Simulation summary

- boron nitride (BN), ultrathin sheet: r2SCAN+rVV10 formation energy per atom -1.39 eV/atom
- ordered NiGe<sub>0.5</sub>Si<sub>0.5</sub> (#26): DFT-PBE average volume per atom 13.0 Å³/atom
- ordered Ba<sub>0.5</sub>Sr<sub>0.5</sub>ZnNF (#99), 1/1 superlattice: PET-MAD-S 1.6 (machine-learned potential) average volume per atom 15.2 Å³/atom
- GaSe, sheet, two layers, turned 180°, Se over a hollow: r2SCAN+D3(BJ) calculated VBM–CBM gap 1.90 eV
- calcite-type manganese(II) carbonate: DFT-PBEsol (remark: not the ground state) magnetic moment 1.00 μB per atom
- GeSb<sub>2</sub>Se<sub>4</sub>, ultrathin sheet: rev-vdW-DF2 formation energy per atom -0.20 eV/atom
- ordered Mg<sub>2</sub>Si<sub>0.5</sub>Ge<sub>0.5</sub> (#129), 2/2 superlattice: DFT-PBEsol G<sub>VRH</sub> 43.32 GPa, polycrystalline Young's modulus (Hill) 102.8 GPa, ν<sub>H</sub> 0.187, polycrystalline longitudinal sound velocity 6.613 km s⁻¹, transverse elastic wave velocity in the polycrystal 4.103 km s⁻¹, elastic Debye temperature θ<sub>D</sub> 485.9 K
- LaZn<sub>2</sub> (#191): DFT-PBEsol electronic density of states near the Fermi level (within about 0.4 eV) 0.794 states/eV per atom
- ordered Mg<sub>0.5</sub>Zn<sub>0.5</sub>Sn<sub>0.5</sub>Si<sub>0.5</sub>O<sub>3</sub> (#146), 1/1 superlattice: rigid-ion Morse (force field) elastic constant C<sub>44</sub> 89.70 GPa, maximum phonon frequency at Γ (simulation cell) 862.9 1/cm, ν<sub>H</sub> 0.305, polycrystalline longitudinal sound velocity 7.825 km s⁻¹, transverse elastic wave velocity in the polycrystal 4.147 km s⁻¹, elastic Debye temperature θ<sub>D</sub> 641.7 K
- tungsten disulphide (WS<sub>2</sub>), ultrathin sheet: hybrid DFT (HSE06) ionization energy 6.06 eV
- W<sub>3</sub>Re (#131): DFT-PBE average volume per atom 16.0 Å³/atom
- TaNb<sub>3</sub>BiAsP<sub>2</sub> (#6), 2/2 superlattice: DFT-PBEsol formation energy per atom -0.56 eV/atom
- ordered CuTa<sub>0.5</sub>Nb<sub>0.5</sub>O<sub>3</sub> (#148), 1/1 superlattice: DFT (LDA) m<sub>e</sub>* 0.54 m_0
- cubic inverse perovskite Sr<sub>3</sub>GeO: DFT-PBEsol density 4.674 g/cm³, mean nearest-neighbor separation 2.706 angstrom, a 4.998 angstrom, average distance from Ge to its 12 nearest neighbors 3.534 angstrom
- HfWN<sub>2</sub> (#187): DFT-PBE electronic density of states near the Fermi level (within about 0.4 eV) 0.310 states/eV per atom
- ZrSnHf2O8 (Cmmm), 2 + 2 superlattice: DFT-PBE m<sub>h</sub>* (harmonic average over directions) 1.956 m_0
- ordered In<sub>0.5</sub>Ga<sub>0.25</sub>Al<sub>0.25</sub>P (#25): PET-MAD-S 1.6 (machine-learned potential) average volume per atom 22.9 Å³/atom
- Mn<sub>3</sub>Fe<sub>3</sub>Sn<sub>2</sub> (#187): DFT-PBE calculated VBM–CBM gap 0.00 eV
- ordered Sn<sub>0.5</sub>Ge<sub>0.5</sub>SSe (#156), 1/1 superlattice: r2SCAN+D3(BJ) elastic constant C<sub>44</sub> 9.29 GPa, ν<sub>H</sub> 0.251
- VMoN<sub>2</sub> (#187): PET-OMat-S (machine-learned potential) average volume per atom 9.4 Å³/atom
- TiZrGe (#63): DFT-PBEsol electronic density of states near the Fermi level (within about 0.4 eV) 1.147 states/eV per atom
- bismuth(III) telluride (Bi<sub>2</sub>Te<sub>3</sub>), ultrathin sheet, 180°-twisted bilayer with Te directly above non-interfacial Te: DFT (LDA) interlayer binding energy E<sub>b</sub> of the two sheets 0.272 J/m^2
- NiCuAl<sub>2</sub> (#123): DFT-PBE density 5.768 g/cm³, mean nearest-neighbor separation 2.525 angstrom, a 2.927 angstrom, c lattice constant 5.919 angstrom, average distance from Ni to its 8 nearest neighbors 2.506 angstrom
- Ga3SbPAs (Pm), 2 + 2 superlattice: PET-OMat-S (machine-learned potential) average volume per atom 24.7 Å³/atom